formula, theory, remark, result
"ZnTe:As ([As] = 10^20.1 cm⁻³, growth temperature 1000 °C, anion share 0.2)", HSE (33% exact exchange) defect energies in mass action, -, log10 of the holes per cm³ 19.93; log10 of the compensating charge per cm³ 19.38; supersaturation 0.110 eV
4H polytype of SiC containing 10^18.8 Al dopant atoms/cm³ after growth at 1900 °C in a 10^−1 bar hydrogen ambient with anion share 0.9, VASP (PBEsol with hybrid band edges), "hydrogen from H2 or its compound with the anion, whichever gives it the lower chemical potential", log10 of the holes per cm³ 16.47; log10 of the compensating charge per cm³ 15.05; log10 of the solubility per cm³ 19.95; supersaturation -0.862 eV